DFT results

Pd₇Cu₃ [C2/m] by r²SCAN → ρλ figure of merit along the worst transport axis 12.4 ×10⁻¹⁶ Ω m²
Y8PTe4Se3 [R-3m] by r2SCAN+rVV10 → ρλ figure of merit along the worst transport axis 47.8 ×10⁻¹⁶ Ω m²
Ta₂S [P4/nmm] by r2SCAN+rVV10 → ρλ figure of merit along the worst transport axis 30.8 ×10⁻¹⁶ Ω m²
In₂Ga₈Al [P4/mmm] by r²SCAN → ρλ figure of merit along the worst transport axis 11.7 ×10⁻¹⁶ Ω m²
Y₄Rh₃Zn [Pmmm] by r²SCAN → ρλ figure of merit along the worst transport axis 18.3 ×10⁻¹⁶ Ω m²
MnFeSi₄ [P4/mmm] by r²SCAN → ρλ figure of merit along the worst transport axis 60.1 ×10⁻¹⁶ Ω m², spin polarization of the current -15 %
Ni₅P [C2/m] by r²SCAN → ρλ figure of merit along the worst transport axis 13.7 ×10⁻¹⁶ Ω m², spin polarization of the current 25 %
Ca₈RhZn₂ [C2/m] by r²SCAN → ρλ figure of merit along the worst transport axis 27.5 ×10⁻¹⁶ Ω m²
SrPd2AsP [I4mm] by r²SCAN → ρλ figure of merit along the worst transport axis 16.9 ×10⁻¹⁶ Ω m²
BaGe₃ [P6₃/mmc] by r²SCAN → ρλ figure of merit along the worst transport axis 48.3 ×10⁻¹⁶ Ω m²
PuMoB₄ [Pbam] by r²SCAN → ρλ figure of merit along the worst transport axis 352 ×10⁻¹⁶ Ω m²
Zr3NbIn2 [Cmmm] by r²SCAN → ρλ figure of merit along the worst transport axis 40.8 ×10⁻¹⁶ Ω m²
Lu₃Ni₈Al [P6₃/mmc] by r²SCAN → ρλ figure of merit along the worst transport axis 24.4 ×10⁻¹⁶ Ω m²
Hf₄GaSi [P4/mcc] by r²SCAN → ρλ figure of merit along the worst transport axis 23.9 ×10⁻¹⁶ Ω m²
Ca₈Rh₂Ag [Cm] by r²SCAN → ρλ figure of merit along the worst transport axis 36.9 ×10⁻¹⁶ Ω m²
VSnSb [Fddd] by r²SCAN → ρλ figure of merit along the worst transport axis 55.7 ×10⁻¹⁶ Ω m²
YCuAl3 [I4mm] by r²SCAN → ρλ figure of merit along the worst transport axis 22.3 ×10⁻¹⁶ Ω m²
CaPt₂Ga₅ [Immm] by r²SCAN → ρλ figure of merit along the worst transport axis 21.6 ×10⁻¹⁶ Ω m²
Ba₅Ga₂Al₃Sn [P6̄m2] by r²SCAN → ρλ figure of merit along the worst transport axis 85.7 ×10⁻¹⁶ Ω m²
MnPd₃Zn [Cmcm] by r²SCAN → ρλ figure of merit along the worst transport axis 19.4 ×10⁻¹⁶ Ω m²
HfCoGe₂ [P4/nmm] by r²SCAN → ρλ figure of merit along the worst transport axis 21.2 ×10⁻¹⁶ Ω m²
Ba2Au3Ga4Si [P-4m2] by r²SCAN → ρλ figure of merit along the worst transport axis 39.8 ×10⁻¹⁶ Ω m²
V₆Zn₂C [P6̄2m] by r²SCAN → ρλ figure of merit along the worst transport axis 23.2 ×10⁻¹⁶ Ω m²
BaAg6Ge2 [P4/mmm] by r²SCAN → ρλ figure of merit along the worst transport axis 17.1 ×10⁻¹⁶ Ω m²
BaNi₃ [P6₃/mmc] by r²SCAN → ρλ figure of merit along the worst transport axis 149 ×10⁻¹⁶ Ω m²
HfZr₂NiPd₃As₄ [Pm] by r²SCAN → ρλ figure of merit along the worst transport axis 234 ×10⁻¹⁶ Ω m²
CuAuGa2 [Imm2] by r²SCAN → ρλ figure of merit along the worst transport axis 16.0 ×10⁻¹⁶ Ω m²
Mg₂PtAl₆ [P3̄m1] by r²SCAN → ρλ figure of merit along the worst transport axis 18.8 ×10⁻¹⁶ Ω m²
Sc₈FeGa₂ [C2/m] by r²SCAN → ρλ figure of merit along the worst transport axis 43.4 ×10⁻¹⁶ Ω m², spin polarization of the current 12 %
LaIr2GeAs [P4/nmm] by r²SCAN → ρλ figure of merit along the worst transport axis 46.3 ×10⁻¹⁶ Ω m²
CmRuCu [Imma] by r²SCAN → ρλ figure of merit along the worst transport axis 24.6 ×10⁻¹⁶ Ω m²
CaLaFe₂O₆ [Pmn2₁] by r2SCAN+U → ρλ figure of merit along the worst transport axis 41.2 ×10⁻¹⁶ Ω m², spin polarization of the current 100 %